MACE-MPA-0 (machine-learned potential) run on KHS (space group P21/m), (100) facet, 8.4 Å thick layer finished: surface energy γ = 0.26 J/m^2
DFT-PBEsol run on platinum nickel germanide (PtNiGe) (space group Pmmn), (100) facet, 4.2 Å thick layer finished: surface energy γ = 1.56 J/m^2
PBEsol+D3 run on ordered In0.5Al0.5N (space group P3m1), (11-20) facet, 6.6 Å thick layer (remark: doubtful: it includes the strain energy of another functional's geometry) finished: surface energy γ = 1.87 J/m^2
PET-MAD-S 1.6 (machine-learned potential) run on ordered Mg0.25Zn0.75S0.75Se0.25 (space group Cm), (010) facet, 5.8 Å thick layer finished: surface energy γ = 0.51 J/m^2
DFT-PBEsol run on RuNiSi2 (space group P21), (001) surface, 4.6 Å film finished: surface energy γ = 2.09 J/m^2
DFT (LDA) run on molybdenum indium selenide (Mo3InSe3) (space group P63/m), (0001) facet, 4.5 Å thick layer finished: surface energy γ = 1.07 J/m^2
PET-OMat-S (machine-learned potential) run on Co-Ga compound CoGa3 (space group P42/mnm), (100) facet, 15.7 Å thick layer finished: surface energy γ = 1.39 J/m^2
MACE-MPA-0 (machine-learned potential) run on NiAgAl2 (space group R3m), (11-20) surface, 8.6 Å film finished: surface energy γ = 1.06 J/m^2